Simulation summary

Compound  Space group  System  Theory  Remark  Smallest-magnitude principal value of the ²⁹Si hyperfine tensor [MHz]  ²⁹Si hyperfine parameter A_2 (principal values ordered by magnitude) [MHz]  ²⁹Si A-tensor eigenvalue of greatest magnitude [MHz]
4H-silicon carbide  -  beryllium incorporated on the carbon sublattice, 4H polytype, charge -1, spin 1/2, on the quasi-cubic site of C, about Cs symmetry, nucleus: Si with 4 C at 1.86 to 1.90 Å, 4.81 Å from the atom with the most spin, mean of 2 alike  hybrid DFT (HSE06)  the isotropic part lacks core polarization  -6.52  -6.61  -9.58
sinoite (disilicon dinitride oxide)  -  carbon–oxygen defect pair (C_N–O_N), charge +1, spin 1/2, about C1 symmetry, nucleus: Si with 2 O at 1.59 to 1.78 Å, 1 N at 1.69 Å and 1 C at 1.79 Å, 1.79 Å from the atom with the most spin  hybrid DFT (HSE06)  the isotropic part lacks core polarization  42.2  45.9  47.0
beta-Si3N4  P63/m  P on Si's site next to Ti on Si's site, charge 0, spin 1/2, about C1 symmetry, nucleus: Si with 4 N at 1.67 to 1.74 Å, 2.98 Å from the atom with the most spin  hybrid DFT (HSE06)  the isotropic part lacks core polarization  -19.8  -19.9  -24.5
diamond cubic Si  Fd-3m  Ag on Si's site, charge +1, spin 1, about Cs symmetry, nucleus: Si with 4 Si at 2.34 to 2.38 Å, 6.09 Å from the atom with the most spin  hybrid DFT (HSE06)  the ground state is unsure; the isotropic part lacks core polarization  -1.79  -2.19  -5.80
zinc-blende SiGe  F-43m  Co on Si's site, an ordered alloy, charge -1, spin 1, about Cs symmetry, nucleus: Si with 4 Ge at 2.39 to 2.41 Å, 3.96 Å from the atom with the most spin  hybrid DFT (HSE06)  the isotropic part lacks core polarization  -7.47  -8.11  -10.3
α-quartz SiO2  P3221  Ge on Si's site next to S on O's site, charge +1, spin 1/2, about C1 symmetry, nucleus: Si with 3 O at 1.58 to 1.59 Å and 1 S at 2.18 Å, 2.18 Å from the atom with the most spin  hybrid DFT (HSE06)  the isotropic part lacks core polarization  19.5  19.7  21.0
A-type lanthanum oxide  -  nitrogen–silicon defect pair (N_O–Si_La), charge +3, spin 1/2, on the O site with 4 La at a mean 2.39 Å, about C1 symmetry, nucleus: Si with 3 O at 1.63 to 1.64 Å and 1 N at 1.82 Å, part of the defect, 1.82 Å from the atom with the most spin  hybrid DFT (HSE06)  the isotropic part lacks core polarization  23.3  26.0  26.8
zircon-type hafnium silicate  -  tin incorporated on the hafnium sublattice, charge -1, spin 1/2, about D2d symmetry, nucleus: Si with 4 O at 1.61 to 1.63 Å, 3.65 Å from the atom with the most spin, mean of 4 alike  hybrid DFT (HSE06)  this charge is never the stable one; the isotropic part lacks core polarization  -14.6  -14.7  -18.9
baddeleyite-type hafnium oxide  -  silicon–titanium defect pair (Si_Hf–Ti_Hf), charge +1, spin 1/2, about C1 symmetry, nucleus: Si with 5 O at 1.70 to 1.88 Å, part of the defect, 1.77 Å from the atom with the most spin  hybrid DFT (HSE06)  a lower, rearranged state exists; the isotropic part lacks core polarization  16.2  17.6  18.0